Simulation summary

Formula & System & Method & Remark & Fermi-referenced Hf 4f binding energy of the solid minus the vacuum-referenced value for HfF$_{4}$ gas [eV] \\
\hline
monoclinic HfO$_{2}$(010) sandwiched between TiN(001) electrodes with an excess of 3.7 O atoms/nm² & Hf atom (bonded to 5 O at 1.90 to 2.31 Å; 2.3 Å from the defect's centre; 3.0 Å into the monoclinic HfO2(010) from the electrode's outer plane) at an O vacancy (2.0 Å into the monoclinic HfO2(010) from the electrode's outer plane) in a stack & LAK ΔSCF on r²SCAN geometries & atoms' shifts narrowly missed their lab check; one small model of the interface; a lower structure may be missing; a final state screened by an electron from the metal, up to 1 eV under the poorly screened one; the oxide's binding energies are probably too high & -8.48 \\
amorphous HfO$_{2}$ layer contacted on both sides by Pt(111) & Hf atom (bonded to 7 O at 2.07 to 2.37 Å; 5.5 Å into the amorphous HfO2 from the electrode's outer plane) in a stack & LAK ΔSCF on r²SCAN geometries & atoms' shifts narrowly missed their lab check; one small model of the interface; the stack has a lower, rebuilt form; the oxide's binding energies are probably too high & -8.93 \\
monoclinic HfO2(010) between W(110) electrodes with 5.6 more O per nm² & Hf atom (bonded to 7 O at 2.00 to 2.30 Å; bonded to the added O; 2.7 Å into the monoclinic HfO2(010) from the electrode's outer plane) at interstitial O (1.5 Å into the monoclinic HfO2(010) from the electrode's outer plane) in a stack & r²SCAN ΔSCF & atoms' shifts narrowly missed their lab check; one small model of the interface; a final state screened by an electron from the metal, up to 1 eV under the poorly screened one; the oxide's binding energies are probably too high & -9.12 \\